{"formula": "amorphous gallium-zinc oxide (5:1 Ga:Zn)", "case": "Ga atom (bonded to 5 O; 3.91 Å from the defect) at an O vacancy with one H 2.4 Å away (charge -1; as H on metal; the missing O was bonded to 2 Ga and 1 Zn; the metals nearest to the vacant site are Ga at 1.5 Å, Zn at 1.7 Å, Ga at 2.1 Å, Ga at 2.6 Å and Ga at 2.9 Å)", "xc": "r2SCAN", "remark": "such values missed their lab check; a learned potential made the glass; metals trap two of the electrons", "NQCC C_Q for Ga-71 [MHz]": 20.0, "EFG asymmetry parameter η": 0.23}
{"formula": "amorphous indium-gallium oxide (1:2 In:Ga)", "case": "Ga atom (bonded to 5 O at 1.87 to 1.98 Å) (the lower in coupling of 2 such), quenched structure 7, no defects", "xc": "HSE06 on r2SCAN geometries", "remark": "such values missed their lab check; a learned potential made the glass", "NQCC C_Q for Ga-71 [MHz]": 10.6}